{"compound": "polar o-phase (Pca21) Hf₀.₅Zr₀.₅O₂ (111) layer between two grounded Pt (111) contacts", "system": "6 cation planes thick, ordered alloy, fcc Pt strained to fit the film, abrupt single-domain model, polarization counted from cubic fluorite, with 1/2 O removed and 1/2 N added for each outermost cation at its top interface", "method": "LDA on r2SCAN+rVV10 geometries", "remark": "not checked against measurements; an electrode reconstructed", "difference between the polarities in the two interfaces' mean electron barrier (polarized up minus down) [eV]": 0.09}
{"compound": "short-circuited Ru(0001)/Hf₀.₅Zr₀.₅O₂(111)/Ru(0001) capacitor with a polar Pca2_1 film", "system": "6 cation planes thick, ordered alloy, hcp Ru strained to fit the film, abrupt single-domain model, polarization counted from cubic fluorite, with Zr in place of all the outermost cations at its top interface", "method": "LDA on r2SCAN+rVV10 geometries", "remark": "not checked against measurements", "difference between the polarities in the two interfaces' mean electron barrier (polarized up minus down) [eV]": 0.03, "energy difference between the polarities (polarized up minus down) [J/m²]": -0.03}
{"compound": "short-circuited Mo(110)/wurtzite Al₀.₆₇Sc₀.₃₃N(0001)/Mo(110) capacitor", "system": "8 cation planes thick, ordered alloy with zigzag chains of the rarer cation, bcc Mo strained to fit the film, abrupt single-domain model, with Pt in place of the metal of the electrode's first plane at its top interface", "method": "PBEsol on r2SCAN+rVV10 geometries", "remark": "not checked against measurements; an electrode reconstructed", "difference between the polarities in the two interfaces' mean electron barrier (polarized up minus down) [eV]": -0.23, "energy difference between the polarities (polarized up minus down) [J/m²]": -1.46}
{"compound": "zero-bias junction of FE Hf₀.₅Zr₀.₅O₂(001) (Pca2_1) with Ti-terminated TiN(111) on both sides", "system": "8 cation planes thick, ordered alloy, rock-salt TiN strained to fit the film, abrupt single-domain model, polarization counted from cubic fluorite, with Zr in place of all the outermost cations at its top interface", "method": "r2SCAN+rVV10", "remark": "not checked against measurements; electrons in the film probably pin an interface's barrier", "difference between the polarities in the two interfaces' mean electron barrier (polarized up minus down) [eV]": -0.09}